DFT results

| crystal | symmetry | system | theory | remark | v_F (Fermi-surface average) [×10⁵ m/s] |
|---|---|---|---|---|---|
| cubic Ca4 H12 Rh3 | Im-3m | r²SCAN geometry | r2SCAN + spin-orbit coupling | - | 8.57 |
| Ti4P3 | I-43d | r2SCAN structure | LAK | - | 3.16 |
| rhombohedral As2 Ba1 Cu4 | R-3m | r²SCAN geometry | LAK | - | 5.70 |
| hexagonal Ru1 Si1 Zr1 | P-62m | r²SCAN geometry | PBEsol | - | 4.83 |
| B2 LiPd | - | r²SCAN geometry | LAK | - | 11.4 |
| β-LiAl | Fd-3m | r2SCAN structure | LAK | - | 5.18 |
| MgPt5As | P4/mmm | r2SCAN structure | LAK | - | 6.49 |
| La4RuCd | F-43m | r2SCAN structure | LAK | - | 1.68 |
| tetragonal Te2 Y1 | P4/nmm | r²SCAN geometry | PBEsol | without dispersion, so weakly bound layers or chains may lie too far apart | 12.5 |
| hexagonal Cu1 Sb3 Zr5 | P6_3/mcm | r²SCAN geometry | r2SCAN + spin-orbit coupling | - | 3.95 |
| tetragonal Be1 Ta2 | I4/mcm | r²SCAN geometry | r2SCAN | - | 4.46 |
| orthorhombic Pt2 Si1 Y1 | Pnma | structure relaxed with r2SCAN, axes chosen so that a > b > c | r2SCAN + spin-orbit coupling | - | 3.65 |